First-principles data

crystal & symmetry & theory & remark & ΔHf [eV per atom] & lab value \\
\hline
MgHgAs2O7 & C2 & MACE-MPA-0 (machine-learned potential) & doubtful: it relaxed to a cell whose proportions differ from the given one's by over 8% & -1.48 & - \\
LiNbO3-type zinc tin trioxide & - & MACE-MPA-0 (machine-learned potential) & - & -1.68 & - \\
NiBi2SnO6 & R3 & r²SCAN & doubtful: it includes the strain energy of another functional's geometry & -1.46 & - \\
ordered Ga2.5Al0.5N2As & P3m1 & LDA & doubtful: it includes the strain energy of another functional's geometry & -0.34 & - \\
ordered In0.5Ga0.5Sb0.25As0.75 & R3m & r²SCAN & - & -0.31 & - \\
InGaAlSb3 & P3m1 & GGA-PBE & - & -0.13 & - \\
In3As2Sb & I-4m2 & PBE+D4 & - & -0.11 & - \\
GeC (germanium carbide) & P6_3/mmc & LDA & - & 0.88 & - \\
AlB5As6 & Amm2 & PBE+D3(BJ) & - & 0.51 & - \\
ZrTaC2 & R-3m & LDA & doubtful: it includes the strain energy of another functional's geometry & -0.89 & - \\
OsBC & P6_3mc & PET-OMat-S (machine-learned potential) & - & 0.51 & - \\
Mn3Al & I4/mmm & SevenNet-l3i5 (machine-learned potential) & doubtful: it relaxed to a cell whose proportions differ from the given one's by over 8% & -0.12 & - \\
RuPt3GeSi3 & Pm & r²SCAN & doubtful: it includes the strain energy of another functional's geometry & -0.65 & - \\
51R-SiC & R3m & LDA & doubtful: it includes the strain energy of another functional's geometry & -0.25 & SiC (phase not stated): formation enthalpy = -65.3 kJ/mol (298 K, marked uncertain) \\
InGaAlAs3 & Cm & PET-OMAD-S+D3(BJ) (machine-learned potential) & - & -0.24 & - \\
CrNbMo2C2 & P3m1 & PET-OMat-S (machine-learned potential) & - & -0.19 & - \\
Pb2OTe & P-4m2 & LAK & doubtful: it includes the strain energy of another functional's geometry & -0.19 & - \\
LiAu3 & I4/mmm & GGA-PBEsol & - & -0.34 & - \\
Sr2PbMoO6 & Fm-3m & GGA-PBE & doubtful: it includes the strain energy of another functional's geometry & -2.04 & - \\
ScIn2GaO6 & R3 & GGA-PBE & - & -2.03 & - \\
ordered W0.25Mo0.75Te2 & Pmm2 & r2SCAN+rVV10 & doubtful: it includes the strain energy of another functional's geometry & -0.25 & - \\
Ge3Si & P3m1 & GGA-PBEsol & - & 0.03 & - \\
SnSc2Te4 & I-4m2 & GGA-PBEsol & - & -0.84 & - \\
Pb2NbZrO6 & Fm-3m & r2SCAN+rVV10 & - & -2.46 & - \\